First-principles data

An O atom (neighbours Ga at 1.84 Å (which has 3 O), Ga at 1.85 Å (4 O), Zn at 2.13 Å (4 O); 3.4 Å from the defect) at an O vacancy holding one H (charge 0; as H on metal; the missing O was bonded to 2 Ga and 1 Zn; nearest metals Zn at 1.6 Å, Ga at 1.9 Å, Ga at 2.7 Å, Zn at 2.8 Å and Zn at 3.6 Å) in InGaZnO4 in a low-density amorphous state at 5.24 g/cm³ was studied in HSE06 on r2SCAN geometries (remark: a learned potential made the glass; this form is never the stable one in HSE06), where its s-projected atomic spin population (PAW sphere) equals 0.005 electrons and its p-electron spin moment of the atom within its PAW sphere equals 0.053 electrons.